Calculated properties

r²SCAN run on AgO6RuTa (P312, No. 149) finished: site-resolved magnetic moment (Ag) = -0.21 Bohr magnetons, site-resolved magnetic moment (Ru) = 1.30 Bohr magnetons, site-resolved magnetic moment (O) = 0.07 Bohr magnetons